## Sc2RuZn4 in P4/nmm
PET-OMat-S (machine-learned potential) results
remark: without LO-TO splitting
highest zone-center phonon frequency: 275 cm-1